free-standing (001) slab of monoclinic (P21/c) HfO2 with 6 cation layers, 2×1 cell, bare, doped with 1 La for Hf and 1 interstitial H per 53 Å² cell, dopants in the outermost cation layer by r2SCAN+rVV10 (remark: this method missed its lab check) -> ΔE_seg referenced to the film's central layers (negative if exothermic) -3.532 eV per La